{"formula": "V-Sn compound VSn2", "sg": "P6222, #180", "xc": "optB86b-vdW", "average DOS within approximately ±0.2 eV of the Fermi level [states/eV per atom]": 0.716, "spin polarisation in the vicinity of the Fermi level [%]": 28.80, "largest local spin magnetic moment μ_spin [μ_B]": 0.501}
{"formula": "TiSnNbS6", "sg": "P3m1", "case": "-1% uniaxial strain along [11-20]", "xc": "LDA", "average DOS within approximately ±0.2 eV of the Fermi level [states/eV per atom]": 0.299}